Simulation summary

r2SCAN gives tetragonal MnCo4InAl2 [No. 139] a shear modulus of 100 GPa and a Young's modulus of 244 GPa. r2SCAN gives orthorhombic V6Fe3B [No. 63] a shear modulus of 104 GPa and a Young's modulus of 256 GPa. r2SCAN predicts that cubic V6AsP [No. 200] has a shear modulus of 129 GPa and a Young's modulus of 323 GPa. r2SCAN predicts that hexagonal Lu2Co3Ru [No. 194] (no spin) has a shear modulus of 62.5 GPa and a Young's modulus of 167 GPa. PBEsol gives orthorhombic Ti2TaMn3Ge3 [No. 38] a shear modulus of 94 GPa and a Young's modulus of 242 GPa. Experiment gives Sn3N4 (Fd-3m) a shear modulus of 64 GPa (γ, spinel, nanoindentation). r2SCAN gives γ-Sn3N4 a shear modulus of 107 GPa and a Young's modulus of 270 GPa. r2SCAN gives Bi2Pt2O7 [Fd-3m] a shear modulus of 83 GPa and a Young's modulus of 218 GPa. r2SCAN gives orthorhombic TaNS [No. 59] a shear modulus of 32 GPa and a Young's modulus of 79 GPa. r²SCAN+U gives monoclinic Cu2Co3O5 [No. 12] a shear modulus of 63 GPa and a Young's modulus of 168 GPa. PBEsol predicts that hexagonal Sr2CoPdAs2 [No. 187] has a shear modulus of 35 GPa and a Young's modulus of 91 GPa. r2SCAN predicts that tetragonal KV2NSe2 [No. 123] has a shear modulus of 37 GPa and a Young's modulus of 92 GPa. r2SCAN predicts that tetragonal Sc2WCoOs4B2 [No. 123] has a shear modulus of 70 GPa and a Young's modulus of 190 GPa. r2SCAN gives triclinic VSi19CN29H10 [No. 1] a shear modulus of 93 GPa and a Young's modulus of 217 GPa. r2SCAN gives cubic CoTi7N8 [No. 225] a shear modulus of 189 GPa and a Young's modulus of 464 GPa. r²SCAN+U gives Cu3SnO5 [P212121] a shear modulus of 45 GPa and a Young's modulus of 122 GPa. r²SCAN+rVV10 predicts that orthorhombic MgSb2S4 [No. 62] has a shear modulus of 23 GPa and a Young's modulus of 57 GPa. r2SCAN gives InGe14As [F-43m] a shear modulus of 40 GPa and a Young's modulus of 100 GPa. r²SCAN+rVV10 gives monoclinic MnTi3Se6S2 [No. 12] a shear modulus of 24 GPa and a Young's modulus of 59 GPa. r2SCAN gives tetragonal ScOsO4 [No. 109] a shear modulus of 87 GPa and a Young's modulus of 231 GPa. r²SCAN+U predicts that rhombohedral Mg7NiMn6O14 [No. 148] has a shear modulus of 97 GPa and a Young's modulus of 244 GPa. r2SCAN gives cubic NaLi7I8 [No. 225] a shear modulus of 13 GPa and a Young's modulus of 32 GPa. r²SCAN+rVV10 predicts that CaBi(PO4)Cl2 [P-1] has a shear modulus of 25 GPa and a Young's modulus of 65 GPa. r2SCAN gives hexagonal Sc3In a shear modulus of 43 GPa and a Young's modulus of 107 GPa. r2SCAN gives tetragonal MoC [No. 109] a shear modulus of 258.8 GPa and a Young's modulus of 629 GPa. r2SCAN gives orthorhombic Ti2TaC3 [No. 62] a shear modulus of 221 GPa and a Young's modulus of 529 GPa. r2SCAN gives tetragonal ZrNbSe [No. 129] a shear modulus of 38.8 GPa and a Young's modulus of 96 GPa. r²SCAN+U predicts that MnB4O7 [Pmn21] has a shear modulus of 98 GPa and a Young's modulus of 233 GPa. r2SCAN predicts that orthorhombic V2CoBeB6 [No. 38] has a shear modulus of 176 GPa and a Young's modulus of 434 GPa. r²SCAN+rVV10 predicts that orthorhombic Ti2MnNiGeSi [No. 31] has a shear modulus of 90 GPa and a Young's modulus of 226 GPa. r2SCAN gives orthorhombic MnSiN2 [No. 33] a shear modulus of 97 GPa and a Young's modulus of 249 GPa. r2SCAN predicts that CaCePaO5F [Cm] has a shear modulus of 68 GPa and a Young's modulus of 179 GPa. r2SCAN gives orthorhombic CrFe2NiB4 [No. 51] a shear modulus of 179 GPa and a Young's modulus of 439 GPa.